DFT results

Ti2SiGeN4O2 (P1), +1% biaxial strain in the (001) plane, other dimensions held by PBEsol => energy relative to the unstrained structure 1.566 meV atom⁻¹, average in-plane stress (tensile positive) 2.221 GPa
Mg4ZrN4 (P-43m), +1% biaxial strain in the (001) plane by PET-OMAD-S (machine-learned potential) => energy relative to the unstrained structure 2.119 meV atom⁻¹, average in-plane stress (tensile positive) 2.544 GPa
Nb6Zn7 (R-3m) by SevenNet-0 (machine-learned potential) => mean atomic volume 15.9 A^3/atom
tetragonal Si2CGe (No. 122) by r2SCAN => mean atomic volume 14.9 A^3/atom
trigonal ordered Sn0.5Si0.5C (No. 156), ordered P3m1 structure with 12% unlike-atom pairs by SevenNet-l3i5 (machine-learned potential) => formation energy from the elements 0.40 eV per atom
InGaAlN3 (Cm) by PBE0@PBE => computed minimum direct energy gap 3.050 eV
B4P2AsSb (Cm) by MACE-MPA-0 (machine-learned potential) => B0 152 GPa
monoclinic TaNbO5 (No. 10), (100) in-plane biaxial strain of +0.5% by r2SCAN => mean atomic volume 12.4 A^3/atom
trigonal TiO2 (titanium(IV) oxide) (No. 154) by Buckingham (force field) (remark: without LO-TO splitting) => maximum zone-center phonon frequency (no LO-TO splitting) 922 cm⁻¹; vs measured: TiO2 (rutile, P42/mnm): highest zone-centre phonon 826 cm⁻¹ (Raman-active B2g mode)
AgAlO2 (P3m1), on the lattice of AgGaO2 by LDA => mean nearest-neighbor separation 1.873 Å, average nearest-neighbor distance at the 4-coordinate Al site 1.827 Å
orthorhombic ZrSiS4 (No. 65) by PBE => volumetric mass density 3.385 g/cm³, mean nearest-neighbor separation 2.372 Å, lattice constant a 8.294 Å, cell length b 8.448 Å, lattice parameter c 3.466 Å, mean first-shell distance ⟨R⟩ for the S site 2.339 Å
orthorhombic KBiHf2O6 (No. 25) by PBE => volumetric mass density 8.098 g/cm³, mean nearest-neighbor separation 2.155 Å, lattice constant a 4.119 Å, cell length b 8.343 Å, lattice parameter c 4.183 Å, average nearest-neighbor distance at the 6-coordinate Hf site 2.097 Å
monoclinic ordered Ga0.5Al0.5As (No. 8) by HSE06@PBE => computed energy band gap 1.66 eV
monoclinic CuZr (No. 8) by PET-OMat-S (machine-learned potential) => E − E(CsCl-type) -25.26 meV atom⁻¹
trigonal TiCoNiSi6 (No. 156), -2% [1-100] uniaxial strain by PBEsol => lattice constant a 3.616 Å, lattice parameter c 10.77 Å, volumetric mass density 4.479 g/cm³, mean nearest-neighbor separation 2.312 Å, smallest first-neighbour distance of titanium 2.575 Å, longest Ti–neighbour distance in the first coordination sphere 2.832 Å
rhombohedral K3RbSeS4 (No. 160) by HSE06+D3(BJ) => computed minimum direct energy gap 1.786 eV